DFT results

unpassivated (0001) face of hexagonal La2O3, ordered monolayer of the thiol C18H38S (R-SH → RS* + H*, R = octadecyl, H* on a surface anion), surface density 4.99 molecules per nm², 2 in each cell | BEEF-vdW on rev-vdW-DF2 geometries (remark: not checked against measurements; includes a rearrangement of the surface) | ΔE_rxn per molecule (vs uncoated surface + gas, negative if favourable) -0.57 eV
bare rutile SnO2(110), ordered monolayer of the thiol C11H24S (R-SH → RS* + H*, R = undecyl, H* on a surface anion), 4.66 molecules per nm², 2 per cell | BEEF-vdW on rev-vdW-DF2 geometries (remark: not checked against measurements; sensitive to the slab's thickness) | ΔE_rxn per molecule (vs uncoated surface + gas, negative if favourable) -1.43 eV
bare Al(111) substrate, ordered monolayer of the thiol C4H10S (R-SH → RS* + ½ H2, R = butyl), surface density 3.63 molecules per nm², 1 in each cell | rev-vdW-DF2 (remark: not checked against measurements; a thicker slab binds a little more weakly) | ΔE_rxn per molecule (vs uncoated surface + gas, negative if favourable) -1.51 eV | area-normalised energy of reaction between the uncoated substrate and the vapour (negative when exothermic) -5.5 eV/nm²
hydroxylated α-Al2O3(1-102), with 4.1 terminal OH and 4.1 bridging OH per nm², ordered monolayer of the silanetriol C18H40O3Si (O-H* + R-Si(OH)3 → O-Si(OH)2R* + H2O, R = octadecyl), 4.11 molecules per nm², 1 per cell | BEEF-vdW on rev-vdW-DF2 geometries (remark: not checked against measurements; the silanes aren't cross-linked) | ΔE_rxn per molecule (vs uncoated surface + gas, negative if favourable) -2.20 eV
bare (10-10) surface of GaN, ordered monolayer of the carboxylic acid C7HF5O2 (R-COOH → RCOO* + H*, R = pentafluorophenyl, H* on a surface anion), surface density 4.06 molecules per nm², 2 in each cell | rev-vdW-DF2 (remark: not checked against measurements) | ΔE_rxn per molecule (vs uncoated surface + gas, negative if favourable) -3.56 eV | area-normalised energy of reaction between the uncoated substrate and the vapour (negative when exothermic) -14.4 eV/nm²
bare Au(111), ordered monolayer of the carboxylic acid C12H24O2 (R-COOH → RCOO* + ½ H2, R = undecyl), 3.92 molecules per nm², 2 per cell | BEEF-vdW on rev-vdW-DF2 geometries (remark: not checked against measurements; without the herringbone reconstruction) | ΔE_rxn per molecule (vs uncoated surface + gas, negative if favourable) 0.06 eV | surface work function prior to functionalisation 5.39 eV
bare RuAl(110), ordered monolayer of the phosphonic acid C18H39O3P (R-PO(OH)2 → RPO3H* + ½ H2, R = octadecyl), 3.99 molecules per nm², 1 per cell | rev-vdW-DF2 (remark: not checked against measurements; r2SCAN+rVV10's magnetism here may be an artefact) | ΔE_rxn per molecule (vs uncoated surface + gas, negative if favourable) -3.32 eV | area-normalised energy of reaction between the uncoated substrate and the vapour (negative when exothermic) -13.2 eV/nm² | surface work function prior to functionalisation 4.95 eV
bare Pt(111) substrate, ordered monolayer of the carboxylic acid C13H26O2 (R-COOH → RCOO* + ½ H2, R = dodecyl), surface density 5 molecules per nm², 1 in each cell | r2SCAN+rVV10 on rev-vdW-DF2 geometries (remark: not checked against measurements) | ΔE_rxn per molecule (vs uncoated surface + gas, negative if favourable) -1.33 eV | surface work function prior to functionalisation 5.84 eV
(001) face of bare monoclinic HfO2, ordered monolayer of the phosphonic acid C6H2F5O3P (R-PO(OH)2 → RPO3H* + H*, R = pentafluorophenyl, H* on a surface anion), surface density 3.79 molecules per nm², 2 in each cell | optB88-vdW on rev-vdW-DF2 geometries (remark: not checked against measurements; the surface may rebuild to a lower form; protons moved, so the layer isn't quite the equation's product; includes a rearrangement of the surface) | ΔE_rxn per molecule (vs uncoated surface + gas, negative if favourable) -3.89 eV
bare tetragonal SrTiO3(001), TiO2-ended, ordered monolayer of the phosphonic acid C18H39O3P (R-PO(OH)2 → RPO3H* + H*, R = octadecyl, H* on a surface anion), surface density 4.95 molecules per nm², 3 in each cell | optB88-vdW on rev-vdW-DF2 geometries (remark: not checked against measurements) | ΔE_rxn per molecule (vs uncoated surface + gas, negative if favourable) -4.63 eV
bare wurtzite ZnO(10-10), ordered monolayer of the thiol C11H22S (R-SH → RS* + H*, R = undec-10-enyl, H* on a surface anion), surface density 2.98 molecules per nm², 1 in each cell | r2SCAN+rVV10 on rev-vdW-DF2 geometries (remark: not checked against measurements) | ΔE_rxn per molecule (vs uncoated surface + gas, negative if favourable) -2.90 eV
bare Nb(110) substrate, ordered monolayer of the thiol C18H38S (R-SH → RS* + ½ H2, R = octadecyl), surface density 5.21 molecules per nm², 2 in each cell | optB88-vdW on rev-vdW-DF2 geometries (remark: not checked against measurements) | ΔE_rxn per molecule (vs uncoated surface + gas, negative if favourable) -4.60 eV
bare WC(0001), ending in W, ordered monolayer of the amine C8H19N (R-NH2 → RNH2*, R = octyl), surface density 4.55 molecules per nm², 1 in each cell | r2SCAN+rVV10 on rev-vdW-DF2 geometries (remark: not checked against measurements) | ΔE_rxn per molecule (vs uncoated surface + gas, negative if favourable) -1.77 eV | surface work function prior to functionalisation 5.15 eV